DFT results

r²SCAN run on ZrCl (space group F-43m) (remark: doubtful: it includes the strain energy of another functional's geometry) finished: energy relative to the R-3m structure = 1233 meV/atom